* reaction Rh(C2H4)2(Cp)* → Rh(C2H4)2* + (Cp)* on Rh(211) precovered with 7.3 CO per nm², 1.78 nm² surface supercell: harmonic transition-state theory on optB88-vdW//rev-vdW-DF2 (remark: the same calculation in rev-vdW-DF2 missed its lab check on clean surfaces' barriers; an adsorbate's ring lies on the surface, and has nearly left its metal; an adsorbed state may be short-lived; only an estimate, as no saddle converged; may be too fast, as any rise to the separated fragments isn't counted) log10 of the forward rate constant in s⁻¹ at 200 °C 13.0, log10 of the forward rate constant in s⁻¹ at 300 °C 13.1, log10 of the forward rate constant in s⁻¹ at 400 °C 13.1
* reaction Ir(Me-amd)(CO)2* → Ir(CH3NC(CH3)NCH2)(CO)2* + H* on Ir(111) precovered with 6.2 CN per nm², 1.61 nm² cell, Me-amd: N,N'-dimethylacetamidinate: harmonic transition-state theory on RPBE//rev-vdW-DF2 (remark: the layer rearranges into a higher form than its reference, and a lower one may exist; the search may have missed a lower arrangement of the layer) log10 of the forward rate constant in s⁻¹ at 200 °C -17.8, log10 of the forward rate constant in s⁻¹ at 300 °C -12.8, log10 of the forward rate constant in s⁻¹ at 400 °C -9.2, log10 γ (reaction probability per gas-phase collision with the surface, no blocking by the layer, 300 °C) -7.5
* the reaction Ru(CH2CHCHCH2)(PhEt)* → Ru(CH2CHCHCH2)* + PhEt* on Ru(0001) precovered with 0.6 PhEt per nm², 1.59 nm² cell, PhEt: ethylbenzene: harmonic transition-state theory on r²SCAN+rVV10//rev-vdW-DF2 (remark: the same calculation in rev-vdW-DF2 missed its lab check on clean surfaces' barriers; a bond is so stretched that an adsorbate may be little more than its pieces; may be too fast, as any rise to the separated fragments isn't counted) log10 of the forward rate constant in s⁻¹ at 200 °C 13.0, log10 of the forward rate constant in s⁻¹ at 300 °C 13.1, log10 of the forward rate constant in s⁻¹ at 400 °C 13.1